Within r2SCAN, tetragonal PdPt$_2$Al (space group #123) is found to have a DOS within ~0.2 eV of E$_F$ of 0.729 states/eV per atom, a Fermi-surface average of v$_F$ of 3.976 10⁵ m/s, a Hill-averaged shear modulus G$_H$ of 84.35 GPa, a Young's modulus E in the Hill approximation of 225.0 GPa, a second-order elastic constant C$_{11}$ of 306.6 GPa and a second-order elastic constant C$_{12}$ of 188.8 GPa.

Within LDA, B2 NiMn (under biaxial strain of +0.5% in the (001) plane) is found to have a DOS within ~0.2 eV of E$_F$ of 0.965 states/eV per atom, a Fermi-surface average of v$_F$ of 2.997 10⁵ m/s, a spin polarization near the Fermi level of -40.57 %, a highest spin moment of any atom of 3.276 Bohr magnetons, a magnetocrystalline anisotropy energy (positive for an easy axis) of 0.016 meV/atom and a magneto-crystalline anisotropy energy (MAE) per volume (positive values favour an easy axis) of 0.222 MJ/m³.

Within PBEsol, monoclinic Ni$_3$Pd$_3$InSn (space group #6) is found to have a DOS within ~0.2 eV of E$_F$ of 0.793 states/eV per atom.

Within r2SCAN, monoclinic Co$_4$Pd$_3$Pt$_2$ (space group #12) (lattice parameters set to Co$_4$Pd$_3$Ni$_2$ values) is found to have a DOS within ~0.2 eV of E$_F$ of 0.704 states/eV per atom, a spin polarization near the Fermi level of -63.80 % and a highest spin moment of any atom of 2.081 Bohr magnetons.

Within BEEF-vdW, trigonal Hf$_3$S$_5$Te (space group #156) (under biaxial strain of +3.6% in the (0001) plane) is found to have a DOS within ~0.2 eV of E$_F$ of 0.195 states/eV per atom, an elastic strain energy of 23.81 meV/atom and a mean in-plane normal stress in the tension-positive convention of 4.155 GPa.

tetragonal Ni$_3$Fe$_4$ (space group #139) was studied in PBEsol, where its DOS within ~0.2 eV of E$_F$ equals 1.082 states/eV per atom, its spin polarization near the Fermi level equals -66.02 % and its highest spin moment of any atom equals 2.595 Bohr magnetons.

W2TaS2Se2Te2 (space group P3m1) was studied in HLE17, where its DOS within ~0.2 eV of E$_F$ equals 0.564 states/eV per atom.

Within AM05, monoclinic ordered BaSi$_{0.25}$Ge$_{0.75}$ (space group #8) (+1.6% strain applied along the [010] axis) is found to have a DOS within ~0.2 eV of E$_F$ of 0.337 states/eV per atom.

hexagonal Fe$_6$BP$_2$ (space group #189) (spin-unpolarized) was studied in AM05, where its DOS within ~0.2 eV of E$_F$ equals 1.377 states/eV per atom.

monoclinic InAg$_2$SnBi (space group #12) was studied in r2SCAN, where its DOS within ~0.2 eV of E$_F$ equals 0.388 states/eV per atom.

tetragonal Mn$_8$Ge (space group #139) (under biaxial strain of +1.6% in the (001) plane) was studied in MS-PBEl, where its DOS within ~0.2 eV of E$_F$ equals 1.009 states/eV per atom.

Within r2SCAN, monoclinic TaNb$_2$W$_3$Al$_2$ (space group #5) is found to have a DOS within ~0.2 eV of E$_F$ of 0.948 states/eV per atom.

LuCrRh6 (space group P4/mmm, no. 123) was studied in WC, where its DOS within ~0.2 eV of E$_F$ equals 0.847 states/eV per atom.

TiIrCu4 (space group F-43m) (-1.2% biaxial strain in the (001) plane) was studied in OFR2, where its DOS within ~0.2 eV of E$_F$ equals 0.777 states/eV per atom.

cubic NaAc$_2$OsSe$_6$ (space group #225) was studied in r2SCAN, where its DOS within ~0.2 eV of E$_F$ equals 0.921 states/eV per atom.

cubic Co$_7$Ag (space group #225) (lattice parameters set to Rh$_7$Ag values) was studied in BEEF-vdW, where its DOS within ~0.2 eV of E$_F$ equals 1.628 states/eV per atom, its spin polarization near the Fermi level equals -78.16 % and its highest spin moment of any atom equals 1.877 Bohr magnetons.